Simulation summary

Task: estimate the MACE-MPA-0 (machine-learned potential) result for Sn$_7$S$_2$Se$_2$Te$_3$ in No. 166.
Answer: K$_0$ 44 GPa

Task: estimate the MACE-MPA-0 (machine-learned potential) result for CrAg$_3$Te$_4$ in No. 215.
Answer: K$_0$ 14 GPa

Q: What does MACE-MPA-0 (machine-learned potential) give for CoNiAgCu in No. 25?
A: The K$_0$ is 140 GPa.

Q: What does SevenNet-l3i5 (machine-learned potential) give for CaTaNO2 in P4/mmm?
A: The K$_0$ is 201 GPa.

Task: estimate the EAM (force field) result for Ta6Pd7 in R-3m.
Answer: K$_0$ 202 GPa

Task: estimate the r2SCAN result for Hf4TaN4 in I4/m.
Answer: K$_0$ 263 GPa

Task: estimate the BEEF-vdW result for D022 Ni$_3$Al.
Answer: K$_0$ 172 GPa
Measurements on Ni3Al (Pm-3m) find a bulk modulus of 174 GPa.

Task: estimate the WC result for CuSbTe2 in Cmmm.
Answer: K$_0$ 71 GPa

Q: What does r2SCAN give for ZrS in No. 189?
A: The K$_0$ is 123 GPa.

Task: estimate the SevenNet-l3i5 (machine-learned potential) result for ZnCdO4 in P21/c.
Answer: K$_0$ 117 GPa

Q: What does PBEsol give for Ba$_2$NbO$_4$ in No. 139?
A: The K$_0$ is 124 GPa.

Task: estimate the BEEF-vdW result for Ca$_3$PBrCl$_2$ in No. 123.
Answer: K$_0$ 37 GPa

Task: estimate the PET-OMat-S (machine-learned potential) result for BaMoSbO$_6$ in No. 149.
Answer: K$_0$ 84 GPa

Q: What does r2SCAN give for CdMg$_5$Se$_6$ in No. 156?
A: The K$_0$ is 51 GPa.

Q: What does PBEsol give for Li2USe3 in C2/m?
A: The K$_0$ is 38 GPa.

Task: estimate the LDA result for Mn$_3$PtN in No. 115.
Answer: K$_0$ 183 GPa

Task: estimate the PET-OMat-S (machine-learned potential) result for K$_4$PtP$_2$ in No. 166.
Answer: K$_0$ 17 GPa

Q: What does r2SCAN give for Zn4MnSe4Te in I-4?
A: The K$_0$ is 59 GPa.

Q: What does PET-OMat-S (machine-learned potential) give for HfZrTi2Pd4Cu4In4 in I-42m?
A: The K$_0$ is 127 GPa.

Task: estimate the LDA result for Co$_4$Al$_3$Si in No. 123.
Answer: K$_0$ 217 GPa

Q: What does MACE-MPA-0 (machine-learned potential) give for MnFe$_8$Ru$_3$Pd$_4$ in No. 99?
A: The K$_0$ is 151 GPa.

Q: What does GFN1-xTB (tight binding) give for TaPt7 in I4/mmm?
A: The K$_0$ is 201 GPa.

Q: What does SevenNet-0 (machine-learned potential) give for Fe$_4$PtPd$_3$ in No. 12?
A: The K$_0$ is 121 GPa.

Task: estimate the MACE-MPA-0 (machine-learned potential) result for Hf$_2$TaMn$_3$ in No. 166.
Answer: K$_0$ 196 GPa

Task: estimate the MACE-MPA-0 (machine-learned potential) result for CaAg6Ge2 in P4/mmm (on the lattice of CaAg6Sn2).
Answer: K$_0$ 35 GPa

Task: estimate the MACE-MPA-0 (machine-learned potential) result for GaB$_4$P$_4$Sb in No. 44.
Answer: K$_0$ 122 GPa

Q: What does MACE-MPA-0 (machine-learned potential) give for SrCd4O5 in C2/m?
A: The K$_0$ is 106 GPa.

Task: estimate the SevenNet-l3i5 (machine-learned potential) result for IrPt$_2$Cu$_3$ in No. 47.
Answer: K$_0$ 219 GPa

Task: estimate the PET-OMat-S+D3(BJ) (machine-learned potential) result for BI$_3$ in No. 176 (at 8 GPa).
Answer: K$_0$ 47 GPa

Q: What does PET-OMat-S (machine-learned potential) give for Al4B3As7 in Imm2?
A: The K$_0$ is 86 GPa.

Q: What does PET-MAD-S 1.6+D3(BJ) (machine-learned potential) give for AgIn$_2$AsS$_2$ in No. 119?
A: The K$_0$ is 57 GPa.

Q: What does r2SCAN give for antifluorite Mg$_2$Sn in No. 225?
A: The K$_0$ is 47 GPa.
Measurements on Mg2Sn (Fm-3m) find a bulk modulus of 41 GPa.